{"formula": "α-cristobalite SiO2(101) surface with 4.9 single silanol groups per nm²", "case": "band of the O-H stretch of weakly hydrogen-bonded OH bonded to Si (the higher in wavenumber of 2 such; 2 modes per cell) at the reacting site before the step O-SiMe3* + Al2Me6 → O-Al2Me5* + SiMe4 (earlier: SiMe3(NMe2) binds at O-H and loses NMe2 as HNMe2), 1.6 nm² surface cell", "xc": "r²SCAN+rVV10", "average bond length for the stretching mode [Å]": 0.965, "Cartesian interatomic force constant along the bond [eV/Å²]": 48.6, "length of the H···O hydrogen bond [Å]": 2.42}